PBE gives rutile GeO2 in P42/mnm a softest optical mode frequency at q = 0 (negative if unstable) of 151.3 cm^-1. In experiments on FeGe (P6/mmm), the ordered moment is 1.67 μB (hexagonal, for Fe, 4.2 K). PBE predicts that hexagonal FeGe in P6/mmm has a density of states within about 0.2 eV of the Fermi energy of 0.772 states/eV per atom, a spin polarisation in the vicinity of the Fermi level of -48.09 % and a largest local magnetic moment (spin contribution) of 1.410 Bohr magnetons.